DFT results

Q: What does r2SCAN+rVV10 give for an adsorbed tin cluster of 3 atoms on graphene (most stable three-dimensional or standing geometry) (remark: the heaped form may be barely stable, or a saddle)?
A: The shortest Sn-Sn distance within the cluster is 2.83 Å, the shortest distance to a surface C atom is 3.64 Å, the net Bader charge on the cluster is 0.04 e, the net Hirshfeld spin moment on the cluster is 1.9 μB and the adhesion energy against the free cluster frozen in this shape (positive if bound) is 0.38 eV.